Simulation summary

| Crystal | Symmetry | System | Theory | Mean transverse strain ε_trans [%] |
|---|---|---|---|---|
| tetragonal Co2 In1 Mn1 N1 | P4/mmm | uniaxial [001] strain of +0.8% | GGA-PBEsol | -0.147 |
| rhombohedral Ir1 Ni2 Sc4 Zn1 | R-3m | uniaxial [1-100] strain of -1% | r²SCAN | 0.314 |
| hexagonal Ge2 Ni3 Ti1 | P6_3/mmc | uniaxial [0001] strain of -1.6% | r²SCAN | 0.386 |
| trigonal Ga2 In4 S1 Se5 | P3m1 | uniaxial [1-100] strain of +2.4% | HSE06+D3 | -0.341 |
| hexagonal Cu1 Ge1 Tm1 | P6_3mc | uniaxial [11-20] strain of -2.4% | GGA-PBEsol | 1.097 |
| tetragonal Ir2 Si2 Y1 | P4/nmm | uniaxial [001] strain of +2.4% | r²SCAN | -0.789 |
| rhombohedral ordered Ga0.2In0.6Al0.2N | R3m | uniaxial [11-20] strain of -0.75% | HSE | 0.210 |
| tetragonal Nb1 Te4 | P4/mcc | uniaxial [001] strain of +2.25% | r²SCAN | -0.392 |
| tetragonal Ag2 Ba1 Cu1 In1 | I4mm | uniaxial [001] strain of -1.5% | r²SCAN | 0.548 |
| NaSn2As2 | R-3m | -1.5% uniaxial strain along [1-100] | GGA-PBEsol | 0.474 |
| 1T-SiTe2 | P-3m1 | uniaxial [11-20] strain of -3% | r2SCAN+D3(BJ) | 1.029 |
| Y4Rh2Co2BC | I4/mmm | -1.5% uniaxial strain along [001] | GGA-PBEsol | 0.353 |
| trigonal Cd1 Mg1 Se6 Zn4 | P3m1 | uniaxial [1-100] strain of -2.25% | HSE | 0.709 |
| tetragonal Co4 Fe5 Pt1 | P4/mmm | uniaxial [001] strain of +3.6% | GGA-PBEsol | -1.469 |
| tetragonal ordered GeTe0.5Se0.5 | P4/mmm | uniaxial [110] strain of +0.5% | r2SCAN+rVV10 | 0.005 |
| trigonal In3 N2 Sb1 | P31m | uniaxial [0001] strain of +1% | r²SCAN | -0.298 |